DFT results

1. slab model of the tetragonal ZrO<sub>2</sub> (101) surface (P42/nmc, free-standing, 6 cation layers), orientation indexed to a 3.6 × 3.6 × 5.2 Å cell, clean slab, 1 substitutional Sn at Zr sites in each 45 Å² lateral cell, dopants one cation layer below the surface: r2SCAN+rVV10 (remark: not checked against measurements) mean effective coordination number of Sn 5.4, mean bond length of Sn 2.057 Å, mean Bader charge of Sn 2.56 e, mean change in the bond vectors far from the dopants 0.01 Å